Calculated properties

Calculations on F added to a threefold-coordinated Si atom (bonded to three C) near the 4H-SiC(112̄0)–SiO₂ interface (0.8 Å into the 4H-SiC from interface 1) with HSE (remark: one site in one model; a lower structure may be missing; this method missed its lab check) yield an ε(+2/+1) − E_VBM, 4H-SiC of 0.09 eV and an ε(+1/0) − E_VBM, 4H-SiC of 0.47 eV.